crystal & space group & system & method & remark & result \\
\hline
Sr3BiO6 & R-3 & -0.5% uniaxial strain along [0001] & OFR2 & - & calculated electronic band gap 0.00 eV \\
Ga3NBi2 & P4/mmm & - & N12 & - & atomic volume 19.9 Å³ per atom \\
La4IrO7 & C2/m & - & DFT (r2SCAN) & - & a-axis length 13.58 angstrom; length of lattice vector b 3.948 angstrom; unit-cell edge length c 9.486 angstrom; density ρ 7.668 g/cc; mean NN distance 2.224 angstrom; conventional-cell β 132.9 degrees \\
LuCuAl4Ge2 & R-3m & - & DFT (r2SCAN) & - & density of electronic states g(E) within roughly 0.2 eV on either side of the Fermi level 0.144 states/eV per atom \\
Pd2CoNiSb8 & P-1 & +1.5% biaxial strain in the (001) plane & DFT (r2SCAN) & - & a-axis length 6.442 angstrom; length of lattice vector b 6.500 angstrom; unit-cell edge length c 6.339 angstrom; density ρ 8.165 g/cc; mean NN distance 2.582 angstrom; min. Sb–1NN distance 2.526 angstrom \\
Nb3B4 & Immm & - & MS0 & - & density of electronic states g(E) within roughly 0.2 eV on either side of the Fermi level 0.289 states/eV per atom \\
Pt3TeSe3S2 & Cm & -4.5% biaxial strain in the (010) plane & DFT-PBEsol & - & density of electronic states g(E) within roughly 0.2 eV on either side of the Fermi level 0.260 states/eV per atom; E(ε) − E(0) 34.49 meV atom⁻¹; half-trace of the in-plane stress tensor (compression negative) -6.336 GPa \\
Y2CoNi4Sn3 & P-4m2 & - & PBEsol+SOC & doubtful & magnetization M 0.21 Bohr magnetons per atom \\
CdZnSnO4 & Pmma & -2% uniaxial strain along [001] & DFT (r2SCAN) & - & a-axis length 6.235 angstrom; length of lattice vector b 3.283 angstrom; unit-cell edge length c 8.788 angstrom; density ρ 6.657 g/cc; mean NN distance 2.031 angstrom; min. Sn–1NN distance 1.972 angstrom \\
Ba4Zn2Al & R-3m & - & r2SCAN+SOC & - & density of electronic states g(E) within roughly 0.2 eV on either side of the Fermi level 0.859 states/eV per atom \\
MgCdS2 & P4/mmm & at 6 GPa & PET-OMat-S (machine-learned potential) & - & atomic volume 18.2 Å³ per atom \\
Ti5In & Cmmm & - & WC & doubtful: it includes the strain energy of another functional's geometry & formation energy -0.11 eV atom⁻¹ \\
PdSe & P63/mmc & - & r2SCAN+rVV10 & - & formation energy -0.31 eV atom⁻¹ \\
Ba2TiOS3 & Immm & on the lattice of Ba2HfOS3 & DFT (r2SCAN) & - & polycrystalline shear modulus in the Voigt-Reuss-Hill approximation 32.08 GPa; E_Hill 79.40 GPa; polycrystalline Poisson's ratio ν (Hill average) 0.237; polycrystalline longitudinal elastic wave velocity vl 4.668 km s⁻¹; transverse elastic wave velocity in the polycrystal 2.739 km s⁻¹ \\
GaAl4P2As3 & R3m & - & DFT (r2SCAN) & - & formation energy -0.63 eV atom⁻¹ \\
Ga3AlSe3S & P3m1 & - & r2SCAN+D3(BJ) & - & atomic volume 23.8 Å³ per atom \\
Hf3NbC2Si2 & P-3m1 & P-3m1 order with 0% unlike pairs & DFT (r2SCAN) & - & formation energy -0.83 eV atom⁻¹ \\
KHgH3 & Pm-3m & - & HSE12s & - & calculated electronic band gap 0.00 eV \\
In2Te3 & P3m1 & - & PET-MAD-S 1.6 (machine-learned potential) & doubtful: it includes the strain energy of another functional's geometry & energy per atom referenced to the F-43m structure 215.0 meV atom⁻¹ \\
CsCuF6 & R-3 & - & hybrid DFT (HSE06) & - & a-axis length 7.894 angstrom; unit-cell edge length c 7.972 angstrom; density ρ 3.595 g/cc; mean NN distance 1.932 angstrom; min. F–1NN distance 1.752 angstrom; d_max from F to its first coordination shell 1.752 angstrom \\
ZrTiPt2Si2 & R3m & - & DFT-PBEsol & - & electron effective mass 0.44 m_e \\
TaV2Mo3 & I4/mmm & - & DFT (r2SCAN) & - & calculated electronic band gap 0.00 eV \\
SiCoGe & Pnma & +2% uniaxial strain along [010] & DFT-PBEsol & - & atomic volume 13.9 Å³ per atom \\
PbGe13Si2 & P3m1 & - & DFT (r2SCAN) & - & formation energy 0.08 eV atom⁻¹ \\
Fe2CoPt2Ni & P4mm & - & MACE-MPA-0 (machine-learned potential) & - & polycrystalline shear modulus in the Voigt-Reuss-Hill approximation 95.95 GPa; E_Hill 250.7 GPa; c11 361.9 GPa; c12 98.72 GPa; c13 178.5 GPa; c33 307.4 GPa \\
La2FeZnO6 & R-3 & - & DFT-PBEsol & - & calculated electronic band gap 0.00 eV \\
AgLiCdSiSe4 & I-4 & - & DFT-PBEsol & - & reciprocal of the direction-averaged inverse hole effective mass 0.876 m_e; polycrystalline shear modulus in the Voigt-Reuss-Hill approximation 15.22 GPa; E_Hill 41.10 GPa; c11 61.66 GPa; c12 42.60 GPa \\
NbZrN2 & P-6m2 & on the lattice of HfZrN2 & DFT (LDA) & - & density of electronic states g(E) within roughly 0.2 eV on either side of the Fermi level 0.502 states/eV per atom \\
HfTa2TiO8 & P2/m & - & DFT (r2SCAN) & - & min. Hf–1NN distance 2.057 angstrom; d_max from Hf to its first coordination shell 2.093 angstrom \\
Zr2V2C3N & R-3m & on the lattice of Ti2V2C3N & optB88-vdW & - & density of electronic states g(E) within roughly 0.2 eV on either side of the Fermi level 0.396 states/eV per atom \\
MnMoS4Cl & P4/nmm & - & r2SCAN+rVV10 & - & polycrystalline shear modulus in the Voigt-Reuss-Hill approximation 13.96 GPa; E_Hill 36.15 GPa; maximum site-projected spin moment 3.760 Bohr magnetons; polycrystalline Poisson's ratio ν (Hill average) 0.295 \\
ZrNbSe4 & P2/m & - & hybrid DFT (HSE06) & - & calculated electronic band gap 0.00 eV \\